Calculated properties

With r²SCAN, we obtain for In at the (10-13)[1-210] symmetric tilt grain boundary of hcp Ru (substituting for Ru 3.6 Å from the boundary plane, one solute atom per 0.67 nm²) (remark: this method missed its lab check) a segregation energy from a substitutional site in bulk Ru (negative if bound) of -0.11 eV.